At the LAK ΔSCF on r2SCAN geometries level, an In atom (with a share of the trapped electrons; neighbours O at 2.23, 2.26, 2.33 and 2.43 Å; nearest metal Zn at 2.97 Å; 3.5 Å from the defect) at interstitial H (charge -1; as a hydroxyl; nearest metals Zn at 2.5 Å, Zn at 2.6 Å, In at 2.7 Å, Ga at 3.0 Å and Zn at 3.0 Å) in amorphous In-Ga-Zn oxide (In:Ga:Zn = 1:3:6) (remark: not checked against measurements; a learned potential made the glass; it may ionize in a larger cell; metals trap two of the electrons, and in HSE06 such forms are almost never as stable as charge +1; includes a lasting rearrangement of the glass; without the cell's charged background, about 0.2 eV higher per unit of positive charge) shows a core-level In 3d binding-energy shift (relative to its element's mean in the defect-free film) of -0.99 eV. At the transition-state theory on optB88-vdW//r2SCAN+rVV10 level, the reaction O-H* + HfCl4 → O-HfCl3* + HCl on amorphous-like RuO₂ layer on Ru(0001) with 3.8 surface OH per nm² (modelling Ru's native oxide) (1.57 nm² cell, gas at 10 Pa) (remark: r2SCAN+rVV10 missed its lab check on sticking probabilities; a structure isn't fully relaxed; includes a change of the surface's moments; its electronic state is in doubt; one patch of a glass that a learned potential made; with estimated vibrations) shows a log10 of the net rate per site in s⁻¹, ignoring competing reactions (150 °C) of 0.0, a log10 of the net rate per site in s⁻¹, ignoring competing reactions (250 °C) of 2.3, a log10 of the net rate per site in s⁻¹, ignoring competing reactions (350 °C) of 3.6 and a log10 of the net rate per site in s⁻¹, ignoring competing reactions (450 °C) of 3.8. At the r2SCAN level, V_In in ZB InP (net spin 2 μB at charge -1 and 1 μB at charge -2) (remark: the same atoms are lower as another defect; the spin is unsure; the carrier changes its orbital on the way; from an extrapolated curve; such barriers missed their lab check, and real ones can be far lower) shows a Marcus capture barrier (electron capture at charge -1) of 0.26 eV, a classical capture barrier from the configuration-coordinate curves (hole capture at charge -2) of 0.30 eV and a Marcus capture barrier (hole capture at charge -2) of 0.15 eV. At the r2SCAN level, the 12 Ga atoms in amorphous InGaZnO_x (In/Ga/Zn molar ratio 3/1/2) (defect-free, quenched sample 5) (remark: such values missed their lab check; a learned potential made the glass) shows a mean size of the quadrupole coupling C_Q of ⁷¹Ga (over all) of 17.8 MHz and a mean size of the quadrupole coupling C_Q of ⁷¹Ga (over the 10 bonded to 4 O) of 16.2 MHz. At the rev-vdW-DF2 level, the splitting of cyclo[CH(O)CHCH₂CH₂CHCH] into cyclohexa-1,3-diene and atomic oxygen on rhodium (211) (all species adsorbed) (chd: 1,3-cyclohexadiene) (remark: this method missed its lab check) shows an activation barrier from the adsorbed reactant of 0.41 eV. At the rev-vdW-DF2 on r2SCAN+rVV10 geometries level, one Y atom on free-standing pristine monolayer 1H-WS2 (remark: not checked against measurements; assumes that the spin changes freely) shows a barrier to pass through the sheet from where it lands of 5.47 eV. At the r2SCAN level, F_i defect in an MIM stack, Pt(111)/a-HfO₂/Pt(111) (1.9 Å from the electrode's outer plane at interface 1, 9.9×10¹³ per cm²) (remark: one site in one model; only metastable here; only its sign was checked against measurements) shows a shift of the electron barrier (positive if the effective work function rises) of 0.06 eV. At the HISS level, the P_Si–V_O center in alpha-quartz SiO₂ (net spin 1 μB at charge 0 and 0 μB at charge -1, in a metastable form at charge -1) (remark: such barriers missed their lab check, and real ones can be far lower) shows a classical capture barrier from the configuration-coordinate curves (electron capture at charge 0) of 0.02 eV and a Marcus capture barrier (electron capture at charge 0) of 0.03 eV. According to r2SCAN+rVV10//rev-vdW-DF2, SiI₂ adsorbed on RhSi(011) (MnP type, b < a < c setting) with Si termination (remark: the same calculation in rev-vdW-DF2 missed its lab check; some starts fell apart, so it may be short-lived) has an adsorption energy (negative if bound) of -3.38 eV and a formation energy (against HI(g), SiH4(g) and H2(g)) of -3.20 eV. According to RPBE ΔSCF on r2SCAN+rVV10 geometries, a Cl atom (in Cl4Ta; bonded to Ta, and to 2 Mo of the surface; one of 2 alike) of the adsorbed product of the step TaCl5 → TaCl4* + Cl* on clean Mo(110) (coverage 0.89 per nm²) (remark: not checked against measurements; the product may have lower forms) has a core-level Cl 2p3/2 binding-energy shift (relative to Cl bonded to Ta in gaseous TaCl5, the mean over its unlike such atoms, after adding the adsorbate-free surface's work function) of -2.17 eV. According to r2SCAN+rVV10//rev-vdW-DF2, *CH₃NCCH₂ → *CH₃NCCH + *H over Ru(101̄1) (remark: the same calculation in rev-vdW-DF2 missed its lab check) has an activation barrier from the adsorbed reactant of 0.45 eV and an energy of the transition state relative to the gas-phase reactant of -3.38 eV. At the ωB97M-V//ωB97X-D3(BJ) level, the Cl⁻ + TiCl₂(NH₃)⁺ ion-pair channel of gas-phase TiCl₃(NH₃) under electron impact (remark: not checked against measurements) shows a thermochemical threshold energy at 0 K of 7.71 eV. According to PBEsol (partly with r2SCAN force constants) + T-matrix and Boltzmann transport, Arᵢ in diamond cubic Si (neutral, 1e20 defects/cm³) (remark: the same calculation in r2SCAN missed its lab check) has a lattice thermal conductivity at 300 K (free paths limited by boundaries to 20 nm) of 10.7 W/(m K), a lattice thermal conductivity at 300 K (free paths limited by boundaries to 100 nm) of 19.5 W/(m K) and a lattice thermal conductivity at 300 K (free paths limited by boundaries to 1000 nm) of 34.1 W/(m K). At the r2SCAN level, an O atom (bonded to 2 Ga and 1 Zn; 1.95 Å from the defect) at an O vacancy holding two H (charge +2; as one H on metal and a hydroxyl; the missing O was bonded to 2 In and 1 Ga; nearest metals Ga at 1.8 Å, In at 2.4 Å, Zn at 2.9 Å, In at 3.0 Å and In at 3.7 Å) in amorphous InGaZnO₄ generated with a cooling rate of 270 K/ps (remark: such values missed their lab check; a learned potential made the glass; the sign means little, as η is near 1) shows a quadrupole coupling C_Q of ¹⁷O of 3.25 MHz and a field-gradient asymmetry η of 0.94. At the r2SCAN level, an H atom (of a hydroxyl; nearest O at 0.974 and 2.29 Å; its O has In at 2.24 Å (which has 6 O), In at 2.28 Å (6 O), In at 2.36 Å (6 O)) at interstitial H (charge +1; as a hydroxyl; nearest metals In at 2.5 Å, In at 2.6 Å, In at 2.7 Å, In at 2.9 Å and In at 3.1 Å) in amorphous In-Ga-Zn oxide (In:Ga:Zn = 10:1:1) (remark: such values missed their lab check, which had only other elements; a learned potential made the glass; includes a lasting rearrangement of the glass) shows a quadrupole coupling C_Q of ²H of 0.277 MHz and a field-gradient asymmetry η of 0.03. According to LDA, polar orthorhombic (Pca21) Hf0.5Zr0.5O2 with Ti on 6.25% of the cation sites ((001) film at 0% biaxial strain, one quasi-random Hf15Zr15Ti2O64 cell, uniform polarization reversal with oxygen crossing the cation planes, through Pbcm) (remark: the same calculation in r2SCAN+rVV10 missed its lab check; real films switch at far lower fields) has an intrinsic coercive field from the path's steepest slope (forward) of 15.9 MV/cm and an intrinsic coercive field from the path's steepest slope (backward) of 16.1 MV/cm. At the ωB97M-V//r2SCAN+rVV10 level, the reaction O-H* + AlMe3 → O-AlMe2* + CH4 (AlMe3 = trimethylaluminium) on OH-terminated amorphous HfO₂ (6.7 OH nm⁻²) (1.19 nm² cell) (remark: not checked against measurements; one patch of a glass that a learned potential made) shows a reaction energy (from the separated reactants to the adsorbed products) of -3.35 eV, a reaction energy (from the separated reactants to the separated products) of -3.12 eV and a desorption energy of the gaseous product of 0.23 eV. According to B2GP-PLYP-D3(BJ)//ωB97X-D3(BJ), gaseous PbS2 (name: lead disulfide) (remark: not checked against measurements) has an adiabatic ionization energy of 9.39 eV, a vertical electron affinity of 1.23 eV, an adiabatic electron affinity of 2.40 eV and an anion vertical detachment energy of 3.33 eV. According to CCSD(T)//PBE0-D3(BJ), the gas-phase reaction SbH2I → SbH + HI (remark: not checked against measurements) has a reaction enthalpy at 298 K of 166.5 kJ/mol. According to CCSD(T)//ωB97X-D3(BJ), the gas-phase silylation Al(CH3)3 + SiH2Cl2 → Al(SiHCl2)(CH3)2 + CH4 (remark: not checked against measurements) has a reaction enthalpy at 298 K of -6.0 kJ/mol. According to r2SCAN+rVV10//rev-vdW-DF2, dissociation of adsorbed HCN into adsorbed CH and an adsorbed N atom on Al-terminated γ-TiAl(110) (remark: not checked against measurements; the slab's lower magnetic state isn't used) has a reaction energy (each species adsorbed separately) of -1.45 eV. At the LAK + Boltzmann transport level, Mo/Si-terminated A15 Mo3Si(100) under a thin melt-quenched Al2O3 layer (layer of 52 atoms per nm², mean of 2 samples, 95 Å² surface cell) (remark: the same calculation in r2SCAN missed its lab check on pure metals; a learned potential made the layer) shows a diffuseness 1 - p of electron scattering (share of drift momentum lost, 0 if specular) of 0.536, an added resistivity times thickness per surface of a thick film (averaged over current directions) of 10.80 μΩ cm nm, an added resistivity times thickness per surface of a thick film (current along the less resistive of two perpendicular surface axes) of 10.78 μΩ cm nm and an added resistivity times thickness per surface of a thick film (current along the more resistive of two perpendicular surface axes) of 10.82 μΩ cm nm. At the ωB97X-D3(BJ) level, gaseous AlMe2(PH3)⁺ (singlet, cation of: dimethyl(phosphine)aluminium) shows a zero-point energy of 2.697 eV. According to transition-state theory on PBE0-D3(BJ) on r2SCAN+rVV10 geometries, one H2O molecule in P-doped amorphous SiO2 (PSG) with eight Si atoms for every P atom (simulation cell Si₃₂P₄O₇₄) (remark: not checked against measurements; the glass is a bond-switching model; uncertain by an order of magnitude or more; a real film may be far more permeable; in some cells a lower path may be missing, or one of the path's saddles is unconfirmed, so the barrier may be too low) has a log10 of the permeability in mol/(m s Pa) (dilute gas, 200 °C, median over 5 cells) of -18.9, a log10 of the permeability in mol/(m s Pa) (dilute gas, 400 °C, median over 5 cells) of -17.9 and a log10 of the permeability in mol/(m s Pa) (dilute gas, 900 °C, median over 5 cells) of -16.6. At the r2SCAN with HSE06 band edges level, P_Zr in triclinic ordered Hf₀.₅Zr₀.₅O₂ [P1̄] (an ordered alloy) (remark: this method missed its lab check) shows a highest stable charge of 1 e and a lowest stable charge of -1 e. At the HSE06-D3(BJ)//r2SCAN+rVV10 level, the reaction Al* + F* + Hacac(g) → Al(acac)* + HF(g) at a top Al atom (originally bonded to 5 F) on α-AlF3(11-20) (1.39 nm² cell) (remark: not checked against measurements) shows a reaction energy of the ligand's uptake of -1.51 eV. According to B2GP-PLYP-D3(BJ)//ωB97X-D3(BJ), dissociative electron capture by gaseous SnCl(OH)₂ to form the SnCl(OH)⁻ anion and neutral OH (remark: not checked against measurements) has a thermochemical threshold energy at 0 K of 0.67 eV. At the r2SCAN+rVV10 level, N on S's site beside N on S's site in the same plane in free-standing monolayer 2H-WS2 (remark: not checked against measurements) shows a formation energy when neutral (from N2 gas and α-S) of 3.10 eV. According to r2SCAN, an O atom (bonded to 1 In, 1 Ga and 2 Zn; 3.92 Å from the defect) at an O vacancy (charge +2; the missing O was bonded to 2 In and 1 Zn; nearest metals Zn at 2.0 Å, In at 2.4 Å, In at 2.5 Å, In at 3.4 Å and In at 3.5 Å) in amorphous InGaZnO_x (In/Ga/Zn molar ratio 5/1/3) (remark: not checked against measurements; a learned potential made the glass; without the cell's charged background, about 0.2 eV higher per unit of positive charge; with the core hole its sign may differ) has an initial-state O 1s binding-energy shift (relative to its element's mean in the defect-free film) of 0.48 eV and an initial-state O 1s binding-energy shift (relative to the same atom without the defect) of 0.20 eV. According to rev-vdW-DF2//r2SCAN+rVV10, the etch step (*Ge)GeCl3 + Cl2(g) → *GeCl + GeCl4(g) (Cl2 breaking the last Ge-Ge back bond; once the site has reacted with 2 Cl2) on Ge(100)-(2×1):Cl with one Cl on each dimer atom (1.28 nm² cell) (remark: not checked against measurements; includes the strain of a crowded layer) has a reaction energy (from the separated reactants to the separated products) of -2.78 eV. At the HSE06 level, N on S's site in free-standing monolayer MoS2 (2H) under 2% biaxial compression (remark: such sites, shapes and spins missed their lab check) shows a net spin moment (charge +1) of 0.0 μB, a distance from the N atom to its nearest neighbour, Mo (charge +1) of 1.95 Å, a Bader charge of the N atom (charge +1) of -1.09 e, a net spin moment (charge 0) of 1 μB, a distance from the N atom to its nearest neighbour, Mo (charge 0) of 1.98 Å and a Bader charge of the N atom (charge 0) of -1.09 e. At the ωB97X-D3(BJ) level, gaseous SrF2 (name: strontium difluoride) shows a Sr-F distance (center to ligand) of 2.142 Å and a F-Sr-F angle of 134 degrees.